orthorhombic CaTiO$_3$, neutral vacant O site
functional: r²SCAN
change in total cell magnetization due to one vacancy: 0.00 Bohr magnetons

tetragonal AgAlTe$_2$ (I$\bar{4}$2d, no. 122), neutral vacant Ag site
functional: r²SCAN
change in total cell magnetization due to one vacancy: 0.00 Bohr magnetons

Nb5N6 (P63/mcm), neutral N vacancy
functional: r²SCAN
change in total cell magnetization due to one vacancy: 0.00 Bohr magnetons

zinc-blende CdS (F-43m), neutral S vacancy
functional: r2SCAN+rVV10
change in total cell magnetization due to one vacancy: 0.00 Bohr magnetons